{"compound": "ordered ZnS0.5Se0.25Te0.25", "space_group": "Cm, no. 8", "system": "(010) face, d_slab = 4.0 Å", "method": "HSE06@PBE", "calculated band gap [eV]": 3.5}
{"compound": "ordered K2PbPBr0.5Cl0.5", "space_group": "Immm, no. 71", "method": "PW91", "calculated band gap [eV]": 0.0}